With rev-vdW-DF2 on r2SCAN+rVV10 geometries, we obtain for the reaction B-N + HBr → B-Br + H-N of one molecule with one B-N bond in amorphous SiBCN containing 8 atomic percent hydrogen (modeled as Si28B24N54C8H10) (avg. over 3 typical bond sites) (remark: the same calculation in r2SCAN+rVV10 missed its lab check on reaction energies; the glass is a bond-switching model; this glass's gap and easiest reactions may be those of defects; many such bonds gave no path; at some sites the attacked bond doesn't fully break) a ΔEr with respect to the isolated gas molecule and the empty glass host (exothermic if < 0) of 0.24 eV. With r2SCAN+rVV10//rev-vdW-DF2, we obtain for the elementary step Mo(NH3)(CO)4* → Mo(NH2)(CO)4* + H* on β-Mo2N(001) (Mo/N termination) (remark: this method puts whole depositions too far uphill; a ligand is bound by another atom than usual) a ΔE_rxn (species adsorbed separately) of -0.60 eV. Calculations on the O-transfer step from adsorbed CCHCHCHCO to the Pt(111) surface, CCHCHCHCO* → CCHCHCHC* + O* with rev-vdW-DF2 (remark: not checked against measurements) yield a ΔE_rxn (species adsorbed separately) of 0.60 eV. With RPBE//rev-vdW-DF2, we obtain for the elementary step cyclo[CH(O)CH2CH2CHCHCH2CH2CH]* + O* -> cyclo[CCH(O)CH2CH2CHCHCH2CH2]* + OH* on the Rh(100) surface (remark: not checked against measurements) a ΔE_rxn (species adsorbed separately) of -0.75 eV. With HSE06-D3(BJ)//r2SCAN+rVV10 with a ωB97M-V cluster correction, we obtain for the etch step (*Ge)GeH(OH)2 → *GeH + Ge(OH)2(g) (Ge(OH)2 leaving) on Ge(111) surface with each topmost Ge atom bonded to one H atom (supercell cross-section 1.25 nm²) (remark: not checked against measurements) a reaction energy to the adsorbed products, before desorption of 0.56 eV. Calculations on the reaction SiH3Cl* → SiH3* + Cl* on Si-terminated tetragonal MoSi2(112) precovered with 3.6 (Cp) per nm² (1.65 nm² cell) with rev-vdW-DF2 (remark: not checked against measurements; the layer rearranges into a higher form than its reference, and a lower one may exist; the search may have missed a lower arrangement of the layer) yield a ΔE_rxn (species adsorbed separately) of -0.33 eV. Calculations on the reaction CH3CH2I* → C2H5* + I* on Ir(111) precovered with 1.9 (EtCp) per nm² (1.61 nm² cell) with optB88-vdW//rev-vdW-DF2 (remark: not checked against measurements) yield a ΔE_rxn (species adsorbed separately) of -1.20 eV. Calculations on the reaction La-O + HCl → La-Cl + H-O of one molecule with one La-O bond in amorphous phase of LaAlO3 (avg. over 3 typical bond sites) with r2SCAN on r2SCAN+rVV10 geometries (remark: the same calculation in r2SCAN+rVV10 missed its lab check on reaction energies; a learned potential made the glass; the search is unsure in glasses with a metal; at some sites the attacked bond doesn't fully break; at some sites it includes a lasting rearrangement of the glass) yield a ΔEr with respect to the isolated gas molecule and the empty glass host (exothermic if < 0) of 0.30 eV. Calculations on loss of one F atom from adsorbed SiF2I to the surface, forming SiFI* and F*, on Si-terminated Mo5Si3(110) with optB88-vdW//rev-vdW-DF2 (remark: not checked against measurements) yield a ΔE_rxn (species adsorbed separately) of 0.05 eV. With optB88-vdW//rev-vdW-DF2, we obtain for the reaction cyclo[C(CH)CCCHCH]* → CHCCHCHCC* on Al-terminated D023-ZrAl3(110) (remark: not checked against measurements) a ΔE_rxn (species adsorbed separately) of 0.69 eV. Calculations on the etch step F2(g) → F (on a further H) + F (on the site's own Si), with the surface's Si-Si (the named bond) and Si-H parted, which frees HF, with the surface's Si-Si formed (the first reaction of F2 near the Si-Si back bond of (*Si)(*SiH)2SiF) on Si(110) surface with each topmost Si atom bonded to one H atom (supercell cross-section 1.25 nm²) with HSE06-D3(BJ)//r2SCAN+rVV10 (remark: not checked against measurements) yield an E_rxn (product minus isolated reactants) of -5.93 eV. With rev-vdW-DF2, we obtain for bond scission in adsorbed cyclo[CH2CH2CHCHCH] yielding CpH(ads) and H(ads) on Ti5Si3(0001) with a terminating layer of Si and Ti (remark: not checked against measurements; the program warned about an electronic state) a ΔE_rxn (species adsorbed separately) of -0.91 eV. Calculations on the reaction Cu(acac)* + H* → Cu* + Hacac* on Al/Cu-terminated η2-CuAl(001) (axes b < c < a) (Hacac: acetylacetone (enol), acac: acetylacetonate) with optB88-vdW//rev-vdW-DF2 (remark: this method puts whole depositions too far uphill) yield a ΔE_rxn (species adsorbed separately) of 0.35 eV. Calculations on the reaction AlH(CH3)2Cl* → AlH(CH3)Cl* + CH3* on Al/Cu-terminated θ-CuAl2(101) with RPBE//rev-vdW-DF2 (remark: this method puts whole depositions too far uphill; a bond is so stretched that an adsorbate may be little more than its pieces) yield a ΔE_rxn (species adsorbed separately) of -0.01 eV. Calculations on the decomposition of SiH3CH3* to SiH2CH3* + H* over silicon-terminated Mo3Si(110) with preadsorbed fluorine (17.7 atoms/nm²) (cell cross-section 1.35 nm^2) with r2SCAN+rVV10//rev-vdW-DF2 (remark: not checked against measurements; the surface itself rearranges; the layer rearranges into a higher form than its reference, and a lower one may exist; an adsorbed state may be short-lived) yield a ΔE_rxn (species adsorbed separately) of 1.57 eV. With HSE06-D3(BJ)//r2SCAN+rVV10, we obtain for the etch step F2(g) → F (on 1 As) + F (on 1 Ga) (F2 breaking its F-F bond) on pristine GaAs(110) (supercell cross-section 1.35 nm²) (remark: not checked against measurements) an E_rxn (product minus isolated reactants) of -6.09 eV. With optB88-vdW//rev-vdW-DF2, we obtain for the reaction Ni(CO)3* → Ni(CO)2* + CO* on Al-terminated Ni2Al3(10-11) (remark: this method puts whole depositions too far uphill; a bond is so stretched that an adsorbate may be little more than its pieces) a ΔE_rxn (species adsorbed separately) of -0.79 eV. Calculations on the reaction O-Zr(NMe2)3* + OH → O-Zr(NMe2)2(OH)* + NMe2 (ligand's substitution by a radical; following O-H* + Zr(NMe2)4 → O-Zr(NMe2)3* + HNMe2; the grafted Zr is bonded to two O of the surface) on monoclinic ZrO2(-111) with a bridging hydroxyl coverage of 4.5 OH/nm² (periodic surface cell, 1.33 nm²) with RPBE//r2SCAN+rVV10 (remark: not checked against measurements) yield an E_rxn (separated products vs. separated reactants) of -2.52 eV. Calculations on the reaction cyclo[CH2CHCHCHCHCH]* → C6H6* + H* on Si/Ti-terminated C54-TiSi2(131) (axes a < b < c) with r2SCAN+rVV10//rev-vdW-DF2 (remark: not checked against measurements) yield a ΔE_rxn (species adsorbed separately) of -0.33 eV. Calculations on the reaction Si-O + NH3 → Si-NH2 + H-O of one molecule with one Si-O bond in SiO2 in a low-density amorphous state (one representative site, d(Si–O) = 1.61 Å, ∠Si–O–Si = 146°, attacked Si bound to 4 O, leaving O to 2 Si) with PBE0-D3(BJ) on r2SCAN+rVV10 geometries (remark: the same calculation in r2SCAN+rVV10 missed its lab check on reaction energies; the glass is a bond-switching model) yield a ΔEr with respect to the isolated gas molecule and the empty glass host (exothermic if < 0) of 1.01 eV. Calculations on the reaction Co(Me-amd)2* → Co(CH3NC(CH3)NCH2)(Me-amd)* + H* on Co/Si-terminated CoSi2(110) (Me-amd: N,N'-dimethylacetamidinate) with RPBE//rev-vdW-DF2 (remark: this method puts whole depositions too far uphill) yield a ΔE_rxn (species adsorbed separately) of -0.28 eV. With r2SCAN+rVV10//rev-vdW-DF2, we obtain for the reaction cyclo[CH(SiH)CHCHCHCH]* → cyclo[CH(Si)CHCHCHCH]* + H* on Ni/Si-terminated NiSi(010) (axes b < a < c) (remark: not checked against measurements) a ΔE_rxn (species adsorbed separately) of -0.08 eV. With r2SCAN+rVV10//rev-vdW-DF2, we obtain for ZrBr(ads) → Zr(ads) + Br(ads) on Si-terminated ZrSi2(021) in the c < a < b axis setting (remark: this method puts whole depositions too far uphill) a ΔE_rxn (species adsorbed separately) of 0.59 eV. With ωB97M-V//r2SCAN+rVV10, we obtain for the ligand transfer F* + SiHCl(CH3)2 → Cl* + SiHF(CH3)2, which hands Cl to a top Ga atom (originally bonded to 5 F) on five-coordinate site of GaF3(01-12) (2.01 nm^2 surface supercell) (remark: not checked against measurements; the ligand ends on another atom) a ΔE_rxn from the most strongly bound state found to the separated products of 1.41 eV.